First-principles data

With DFT-HSE06, we obtain for C₁₀H₂₀N₄O₃ (#2) a computed bandgap of 5.47 eV.